Calculated properties

* TaWMo in Fmm2, +3% uniaxial strain along [100]: EAM (force field) volume 17 Å³ per atom